Task: estimate the r2SCAN+SOC result for neutral antisite strontium on the calcium sublattice (next to 4 Ba and 8 Ca) in Ba4Sr4Ca5 (P-1, No. 2) (cell size N_atoms = 26).
Answer: mean density of states in a window of roughly ±0.4 eV centred on EF 1.396 states/eV per atom

Q: What does HSE06 hybrid DFT give for the (100) surface of Pt4Ni5 (I4/mmm) (15.6 Å film) (remark: doubtful: the cells may be in different spin or electronic states, so their differences needn't come from the stated change)?
A: The work function φ is 4.6 eV.

Task: estimate the PET-MAD-S 1.6 (machine-learned potential) result for neutral antisite aluminum on the indium sublattice in ScInAlN3 (C2/c, No. 15) (36-atom cell, chemical potentials of the pure elements).
Answer: ΔEf -2.8 eV

Q: What does r2SCAN meta-GGA give for Ag6InAu (Pmm2, No. 25)?
A: The volume per atom is 18 A^3/atom.